Calculations on BaPtAuAs2 (P4/nmm) with r²SCAN yield a formation energy of -0.80 eV per atom.
Calculations on As4 La8 Se3 (C2/m) with r2SCAN+rVV10 yield a formation energy of -1.90 eV per atom.
With r2SCAN+rVV10, we obtain for titanium tritelluride (P2_1/m) a formation energy of -0.58 eV per atom.
With r2SCAN+rVV10, we obtain for Ca1 Se8 Y6 (Fm-3m) a formation energy of -2.16 eV per atom.
Calculations on KAg2BiF8 (P-1) with r²SCAN yield a formation energy of -2.01 eV per atom.
With r2SCAN+rVV10, we obtain for Au4 Ba2 Sb3 Sn1 (P-4m2) a formation energy of -0.67 eV per atom.
With r2SCAN+rVV10, we obtain for Se2O2F2 (C2) a formation energy of -1.05 eV per atom.
With r²SCAN, we obtain for K2 Mn1 O6 Tl2 (C2/m) a formation energy of -1.39 eV per atom.
Calculations on Pt1 Rh1 Si1 (F-43m) with r²SCAN yield a formation energy of -0.87 eV per atom.
Calculations on SmCoSi (P4/nmm) with r²SCAN yield a formation energy of -0.69 eV per atom.
Calculations on CaSn2Sb2 (Cmcm) with r2SCAN+rVV10 yield a formation energy of -0.33 eV per atom.
With r²SCAN, we obtain for Ni2 Ru1 Ti3 (P4/mmm) a formation energy of -0.49 eV per atom.
Calculations on Au5 Si3 Sr2 (Ibam) with r²SCAN yield a formation energy of -0.54 eV per atom.
With r2SCAN+U, we obtain for Ce1 La1 Na2 O12 Ti4 (C2) a formation energy of -3.32 eV per atom.
With r2SCAN+rVV10, we obtain for Bi1 H1 Na2 Sr1 (P4/mmm) a formation energy of -0.66 eV per atom.
Calculations on NaCdSbS3 (C2/c) with r²SCAN yield a formation energy of -0.80 eV per atom.